the gas-phase reaction PF3 → PF2 + F by PBE0-D3(BJ) → length of the P-F bond to the dissociating ligand before dissociation 1.573 Å, Wiberg-Mayer bond order to the leaving group (total) 0.74, inverse compliance constant of the breaking bond 513 N/m, q_Bader(LG), reactant (LG = leaving group) -0.81 e, electronic bond dissociation energy without fragment relaxation 534 kJ mol⁻¹
gas-phase reaction PF5 → PF4 + F by PBE0-D3(BJ) → length of the P-F bond to the dissociating ligand before dissociation 1.580 Å, Wiberg-Mayer bond order to the leaving group (total) 0.64, inverse compliance constant of the breaking bond 491 N/m, q_Bader(LG), reactant (LG = leaving group) -0.80 e, electronic bond dissociation energy without fragment relaxation 572 kJ mol⁻¹